## V3CN (Pnnm)
r2SCAN meta-GGA results
net spin moment: 0.00 μB/atom